Ga(Al)–Cuᵢ in corundum (aluminum oxide) (charge +2, spin 1/2, about C1 symmetry, nucleus: Cu with 6 O at 1.90 to 2.04 Å and 2 Al at 2.24 to 2.25 Å, part of the defect and with the most spin) was studied in r²SCAN on HSE06 geometries (remark: transition-metal guests' couplings missed their lab check; the orbital term is left out, and may be large), where its axial ⁶³Cu hyperfine coupling b (A∥ = a + 2b) equals 249 MHz.